formula & space group & case & functional & volume [Å³ per atom] \\
\hline
trigonal Mg2 S1 Te1 & P3m1 & uniaxially strained by -3% along [0001] & HSE06 & 27.5 \\